Simulation summary

According to GGA-PBEsol, Au4K4S7Se (Imm2) has a theoretical VBM–CBM gap of 0.99 eV.
According to HSE, Br5ClLiRbSn (P1) has a theoretical VBM–CBM gap of 3.25 eV.
According to HSE, Zr2NbAu (P4/mmm) has a theoretical VBM–CBM gap of 0.00 eV.
At the MS-B86bl level, a (110)-oriented surface of AlRu2Si (P4/mmm) (8.3 Å thick film) shows a theoretical VBM–CBM gap of 0.00 eV.
According to r2SCAN+SOC, a (11-20)-oriented surface of ordered Hf0.5Zr0.5B2 (P6/mmm) (4.7 Å thick film) has a theoretical VBM–CBM gap of 0.00 eV.
Experimentally, GaLiO2 (Pna21) has a band gap of 5.2 eV. At the HSE level, GaLiO2 (I-42d) shows a theoretical VBM–CBM gap of 5.07 eV.
According to HSE, ordered CdS0.4Se0.6 (Imm2) has a theoretical VBM–CBM gap of 1.63 eV.
At the PBEsol+DMFT level, CoTi2Se4 (C2/m) shows a theoretical VBM–CBM gap of 0.00 eV.
At the HSE level, IrNb8 (I4/mmm) shows a theoretical VBM–CBM gap of 0.00 eV.
At the HSE level, the (001) surface of V3Ru (Cmcm) (6.3 Å film) shows a theoretical VBM–CBM gap of 0.00 eV.
According to GGA-PBEsol, a (010)-oriented surface of CdS3Zn2 (Cc) (11.7 Å thick film) has a theoretical VBM–CBM gap of 1.95 eV.
At the r²SCAN level, ilmenite-type O3SiZn (R-3) shows a theoretical VBM–CBM gap of 4.72 eV.